| Compound | Space group | System | Theory | Result |
|---|---|---|---|---|
| sodium calcium iodide (Na2Ca5I12) | C2/m | temperature: 300 | r2SCAN meta-GGA | largest principal value of the r2SCAN BTE lattice thermal conductivity tensor at 300 K 0.49 W/mK; isotopically pure average lattice thermal conductivity at 300 K (r2SCAN, BTE) 0.37 W/mK; four-phonon contribution to the total scattering rate of heat-carrying phonons at 300 K (BTE, r2SCAN) 27 %; mean free path above which phonons carry half of the heat at 300 K (Boltzmann transport, r²SCAN) 8.1 nm |
| anatase TiO2 | I41/amd | - | r2SCAN meta-GGA | largest principal value of the r2SCAN BTE lattice thermal conductivity tensor at 300 K 11.92 W/mK; mean free path above which phonons carry half of the heat at 300 K (Boltzmann transport, r²SCAN) 22.4 nm; isotopically pure average lattice thermal conductivity at 300 K (r2SCAN, BTE) 9.92 W/mK; four-phonon contribution to the total scattering rate of heat-carrying phonons at 300 K (BTE, r2SCAN) 12 % |
| thorium titanium oxide (ThTiO4) | P2_1/c | temperature: 300 | r2SCAN meta-GGA | largest principal value of the r2SCAN BTE lattice thermal conductivity tensor at 300 K 3.27 W/mK; isotopically pure average lattice thermal conductivity at 300 K (r2SCAN, BTE) 2.93 W/mK; four-phonon contribution to the total scattering rate of heat-carrying phonons at 300 K (BTE, r2SCAN) 8 %; mean free path above which phonons carry half of the heat at 300 K (Boltzmann transport, r²SCAN) 16.2 nm |
| MgTeO4 | Cmmm | temperature: 300 | r2SCAN meta-GGA | largest principal value of the r2SCAN BTE lattice thermal conductivity tensor at 300 K 50.28 W/mK; κ_lat along the lowest-conductivity axis (T = 300 K, r²SCAN) 11.12 W/mK; κL,max/κL,min (r2SCAN, 300 K) 4.5; isotopically pure average lattice thermal conductivity at 300 K (r2SCAN, BTE) 30.89 W/mK; average phonon linewidth-to-frequency ratio at 300 K from the Boltzmann transport equation with r2SCAN 1.0 %; mean free path above which phonons carry half of the heat at 300 K (Boltzmann transport, r²SCAN) 62.0 nm |
| Ba2CdAs2 | Ibam | temperature: 300 | r2SCAN+rVV10 | largest principal value of the r2SCAN BTE lattice thermal conductivity tensor at 300 K 1.46 W/mK; smallest eigenvalue of the κL tensor at 300 K (r2SCAN-BTE) 0.90 W/mK; lattice thermal conductivity anisotropy ratio κ_max/κ_min at 300 K (BTE, r2SCAN) 1.62; isotopically pure average lattice thermal conductivity at 300 K (r2SCAN, BTE) 1.16 W/mK; mean relative phonon linewidth at 300 K (dispersion-corrected r2SCAN) 3.3 %; proportion of κ_lat due to interband phonon tunnelling at 300 K (r2SCAN with vdW interactions) 12 % |
| potassium sodium zinc phosphide (K2NaZn3P3) | P-6m2 | temperature: 300 | r2SCAN meta-GGA | largest principal value of the r2SCAN BTE lattice thermal conductivity tensor at 300 K 4.57 W/mK; κ_lat along the lowest-conductivity axis (T = 300 K, r²SCAN) 1.25 W/mK; κL,max/κL,min (r2SCAN, 300 K) 3.6; isotopically pure average lattice thermal conductivity at 300 K (r2SCAN, BTE) 3.54 W/mK; average phonon linewidth-to-frequency ratio at 300 K from the Boltzmann transport equation with r2SCAN 1.9 %; mean free path above which phonons carry half of the heat at 300 K (Boltzmann transport, r²SCAN) 13.2 nm |
| NaTl2GaF6 | Fm-3m | temperature: 300 | r2SCAN meta-GGA | largest principal value of the r2SCAN BTE lattice thermal conductivity tensor at 300 K 0.89 W/mK; smallest eigenvalue of the κL tensor at 300 K (r2SCAN-BTE) 0.89 W/mK; lattice thermal conductivity anisotropy ratio κ_max/κ_min at 300 K (BTE, r2SCAN) 1.00; isotopically pure average lattice thermal conductivity at 300 K (r2SCAN, BTE) 0.89 W/mK; average phonon linewidth-to-frequency ratio at 300 K from the Boltzmann transport equation with r2SCAN 7.8 %; wave-like tunneling fraction of the lattice thermal conductivity at 300 K from the Boltzmann transport equation with r2SCAN 22 % |
| delafossite RhCuO2 | R-3m | temperature: 300 | r2SCAN meta-GGA | largest principal value of the r2SCAN BTE lattice thermal conductivity tensor at 300 K 75.75 W/mK; smallest eigenvalue of the κL tensor at 300 K (r2SCAN-BTE) 71.70 W/mK; lattice thermal conductivity anisotropy ratio κ_max/κ_min at 300 K (BTE, r2SCAN) 1.06; isotopically pure average lattice thermal conductivity at 300 K (r2SCAN, BTE) 76.47 W/mK; average phonon linewidth-to-frequency ratio at 300 K from the Boltzmann transport equation with r2SCAN 0.6 %; wave-like tunneling fraction of the lattice thermal conductivity at 300 K from the Boltzmann transport equation with r2SCAN 0.0 % |
| sodium zinc indium telluride (NaZnInTe3) | P2_1 | temperature: 300 | r2SCAN meta-GGA | largest principal value of the r2SCAN BTE lattice thermal conductivity tensor at 300 K 1.02 W/mK; isotopically pure average lattice thermal conductivity at 300 K (r2SCAN, BTE) 0.98 W/mK; four-phonon contribution to the total scattering rate of heat-carrying phonons at 300 K (BTE, r2SCAN) 22 %; mean free path above which phonons carry half of the heat at 300 K (Boltzmann transport, r²SCAN) 24.3 nm |
| Nb3SbS6 | Cm | temperature: 300 | r2SCAN meta-GGA | largest principal value of the r2SCAN BTE lattice thermal conductivity tensor at 300 K 10.62 W/mK; κ_lat along the lowest-conductivity axis (T = 300 K, r²SCAN) 2.49 W/mK; κL,max/κL,min (r2SCAN, 300 K) 4.3; isotopically pure average lattice thermal conductivity at 300 K (r2SCAN, BTE) 7.51 W/mK; average frequency-normalised phonon broadening at 300 K at the r2SCAN level 0.8 %; four-phonon contribution to the total scattering rate of heat-carrying phonons at 300 K (BTE, r2SCAN) 6 % |
| rubidium zinc aluminum phosphide (RbZnAlP2) | P3m1 | temperature: 300 | r2SCAN meta-GGA | largest principal value of the r2SCAN BTE lattice thermal conductivity tensor at 300 K 7.06 W/mK; κ_lat along the lowest-conductivity axis (T = 300 K, r²SCAN) 2.12 W/mK; κL,max/κL,min (r2SCAN, 300 K) 3.3; isotopically pure average lattice thermal conductivity at 300 K (r2SCAN, BTE) 5.49 W/mK; average frequency-normalised phonon broadening at 300 K at the r2SCAN level 1.7 %; four-phonon contribution to the total scattering rate of heat-carrying phonons at 300 K (BTE, r2SCAN) 11 % |
| lithium bismuth oxide (LiBiO3) | R3c | temperature: 300 | r2SCAN meta-GGA | largest principal value of the r2SCAN BTE lattice thermal conductivity tensor at 300 K 12.03 W/mK; smallest eigenvalue of the κL tensor at 300 K (r2SCAN-BTE) 8.78 W/mK; lattice thermal conductivity anisotropy ratio κ_max/κ_min at 300 K (BTE, r2SCAN) 1.37; isotopically pure average lattice thermal conductivity at 300 K (r2SCAN, BTE) 9.89 W/mK; average frequency-normalised phonon broadening at 300 K at the r2SCAN level 1.9 %; wave-like tunneling fraction of the lattice thermal conductivity at 300 K from the Boltzmann transport equation with r2SCAN 3 % |